First-principles data

* Zr3TiNb2N6 in C2/m: DFT (r2SCAN) theoretical electronic band gap 0.00 eV
* cubic perovskite BaNbO3 in Pm-3m: SevenNet-0 (machine-learned potential) heat of formation -2.81 eV/atom
* Li2AgBiF6 in R3: DFT-PBEsol (remark: doubtful) hole effective mass (harmonic mean over directions) 6.506 m_e
* Ta2V2WFe in P4mm: DFT (r2SCAN) (remark: doubtful) mean atomic volume 15.0 A^3/atom
* La2AuZnAg2 in Cm: HSE03 mean atomic volume 24.4 A^3/atom
* tetragonal SrWO4: PET-MAD-S 1.6 (machine-learned potential) mean atomic volume 14.6 A^3/atom
* TiCo2ZnGe2 in P-3m1, using the ScCo2ZnGe2 cell parameters: DFT (r2SCAN) average nearest-neighbor distance 2.471 Å, average distance from the Ti site to its 14 nearest neighbors 3.000 Å
* TiV2Sb in P42/mmc: SevenNet-0 (machine-learned potential) incompressibility 153 GPa
* La6MnZnN2 in I4/mmm: hybrid DFT (HSE06) density of states N(E) averaged over approximately EF ± 0.2 eV 0.554 states/eV per atom, spin polarization near the Fermi level -35.10 %, maximum local spin moment 4.831 μB
* ScPdSn in F-43m: DFT (r2SCAN) incompressibility 103 GPa
* SrGe2Te3 in P-3m1: hybrid DFT (HSE06) incompressibility 45 GPa
* InGa3P3Sb in Pm, under +2.25% shear between [010] and [100]: DFT (r2SCAN) ΔE vs. the undeformed cell 1.569 meV atom⁻¹, σ_shear 0.944 GPa
* In4GaAs5 in I-4: DFT-PBEsol mean atomic volume 27.0 A^3/atom
* CuScSi2O6 in R32: DFT (r2SCAN) (remark: without LO-TO splitting) highest optical phonon frequency at Γ 869 cm-1
* ScSnIO6 in P312: DFT-PBEsol lowest optical phonon frequency at Γ (imaginary shown as negative) 74.17 cm-1
* ZrPtGa2 in Cmcm: MS0 density of states N(E) averaged over approximately EF ± 0.4 eV 0.394 states/eV per atom